Computed values

We ran PBEsol on r²SCAN geometries on V in solid solution in HfN (hafnium(III) nitride) (space group Fm$\bar{3}$m, No. 225) (rich limits set by the pure elements or spontaneous vacancies, ignoring other compounds) (remark: the same calculation in r2SCAN missed its lab check) and found that its activation energy for Hf-vacancy-mediated diffusion at equilibrium under Hf-rich conditions, referenced to the most stable site is 5.62 eV and its equilibrium E$_a$ for Hf-vacancy-assisted diffusion from the ground-state site, N-rich is 3.72 eV.